First-principles data

With transition-state theory on HSE06-D3(BJ)//r²SCAN+rVV10, we obtain for the reaction [C5H13O2Si]* + Ru(tmm)(CO)3 → [C5H13O2Si]Ru(tmm)(CO)2* + CO (Ru(tmm)(CO)3 = tricarbonyl(trimethylenemethane)ruthenium) at a full inhibitor layer of trimethoxy(propyl)silane (bound by Si(nPr)(OMe)3 + H* → SiC5H13O2* + CH4O; 2.8 per nm²) on amorphous SiO2 with 4.1 OH per nm² (1.45 nm² cell, gas at 10 Pa) (remark: not checked against measurements; an unconfirmed saddle; one patch of a glass that a learned potential made; the slab has a lower form; with estimated vibrations) an Arrhenius activation energy of the reaction from the adsorbed state at 250 °C of 1.75 eV, a log10 k_fwd (k_fwd in s⁻¹, adsorbed reactant) at 250 °C of -5.0, a log10 of the back-reaction rate constant in s⁻¹ at 250 °C of 9.2 and a log10 of the reactive uptake coefficient at 250 °C of -19.2.